Computed values

compound; symmetry; system; theory; remark; result
TiN(111)/o-Hf₀.₅Zr₀.₅O₂/TiN(111) capacitor with 5.6 excess O atoms/nm²; -; "N atom (bonded to 6 Ti at 2.05 to 2.14 Å; 3.0 Å from the defect's centre; 1.1 Å into the electrode from the electrode's outer plane that the polarization points towards) at C on N's site (1.1 Å into the electrode from the electrode's outer plane that the polarization points towards) in a stack"; r²SCAN ΔSCF; "atoms' shifts narrowly missed their lab check; one small model of the interface; the oxide has a head-to-head domain wall"; N 1s chemical shift relative to the same atom in the absence of the defect -0.11 eV
initially bare Cu(111), then modified (added H: 6.1 per nm²); -; recoil ejection of CuH from the surface, kick along the outward normal to the group CuH as a whole with ligands that it shared with its neighbours, which has 9 Cu-Cu, 1 Cu-H and 2 H-Cu bonds to the surface and whose Cu lies 0.94 Å below the highest atom, 0.66 nm² cell at 0 K, one trajectory after a recoil of 5.365 eV, the departing fragment being the kicked atoms with any ligands that hung on them, less any that have broken away; r²SCAN molecular dynamics; -; "surface-ward force on the departing fragment at 134.82 fs 0.62 eV/Å; surface-ward force on the departing fragment at 178.82 fs 0.26 eV/Å"
cobalt monosilicide; P2₁3; free-standing (111) slab, 0.76 nm thick,, 12 atomic layers, inequivalent faces, top face Co-terminated and cut 0.71 Å above the next Si layer, ordered H overlayer of 3 atoms/nm² on the top face, T = 300 K, transport along [101̄]; PBEsol on rescaled r²SCAN geometries; "not checked against measurements; functionals differ widely on its moments"; "ballistic-limit G/W 2.14 G₀/nm; ballistic conductance per unit area 0.218 ×10¹⁵ S/m²; specific ballistic conductance (G/A) divided by its bulk value 2.87; bulk-normalized conductivity (CRTA, same τ as bulk) 1.77; majority-spin fraction of the ballistic conductance 44 %; ballistic conductance relative to the clean film along the same crystal direction 0.777"
bare (010) β-Ga₂O₃; -; "surface Ga atom (bonded to 3 O, and to O of the adsorbate; 0.1 Å above the adsorbate-free surface's top heavy atom) beside intact adsorbed hexafluoroacetylacetone (enol), coverage 0.73 × 10¹⁴ cm⁻²"; r²SCAN ΔSCF on r²SCAN+rVV10 geometries; "its lab check passed, but had no case like this; the surface is metastable, as it has a lower form; at best metastable, as a reacted form is lower; a bond of the surface opens"; "Ga 2p3/2 core-level shift with respect to the substrate line 0.47 eV; Ga 2p3/2 CLS in the initial-state approximation, relative to the substrate peak 0.41 eV; relaxation contribution to the Ga 2p3/2 chemical shift with respect to the substrate peak 0.06 eV"
hexagonal gallium(III) nitride; -; Beᵢ–Mn_{Ga} pair, charge +2, spin 2, about Cs symmetry, nucleus: Mn with 4 N at 1.93 to 2.21 Å, part of the defect and with the most spin; r²SCAN on HSE06 geometries; -; net unpaired spin inside the atomic Voronoi polyhedron 3.781 electrons
I atom transfer from adsorbed AlHI₂ to the Al-terminated NiAl(100) surface, leaving AlHI*; -; -; optB88-vdW//rev-vdW-DF2; "the same calculation in rev-vdW-DF2 missed its lab check; the saddle has no imaginary mode on a rigid slab; an earlier saddle may be higher"; "E_a from the adsorbed reactant 0.01 eV; transition-state energy relative to the gas-phase reactant -2.96 eV"
the transition state of the gas-phase protolysis WCl5F + HF → WCl4F2 + HCl; -; singlet path; ωB97X-D3(BJ); -; "bond-forming H···Cl distance 1.47 angstrom; MBO(H···Cl) for the bond being formed 0.59"
oxygen vacancy (V_O) in amorphous gallium tin oxide with Ga:Sn = 1:1; -; -; HSE06; "a learned potential made the glass; not checked against measurements"; site-to-site spread (SD) of the lowest single-jump vacancy barrier, q = +2 0.37 eV